K6FeBr8 (I4/mmm) by r²SCAN+U+rVV10 -> 300 K effective density of valence-band states NV 4.7e+20 cm^-3, energy separation to the next valence band of the same spin 0.73 eV, energy spacing ΔE between the α- and β-spin valence-band tops 0.39 eV
rubidium thulium neptunium sulfide (Rb3Tm3NpS8) (R-3m, No. 166) by r²SCAN+rVV10 -> 300 K effective density of valence-band states NV 5.3e+19 cm^-3, energy separation to the next valence band of the same spin 0.06 eV, energy spacing ΔE between the α- and β-spin valence-band tops 0.61 eV